First-principles data

compound & space group & functional & number of electrons in occupied 3p states per Al atom & Al 3p-band center vs. EF (occupied states) [eV] \\
\hline
Al₆Ga₁₂V & No. 148 & r2SCAN & 1.9 & -4.49 \\